DFT results

According to ωB97M-V//PBE0-D3(BJ), gaseous Cr(PF3)3 (remark: a ground state's spin is unsure) has an energy of the singlet relative to the quintet of 12.9 kJ/mol and a ΔET–Q (E_triplet − E_quintet) of 60.9 kJ/mol.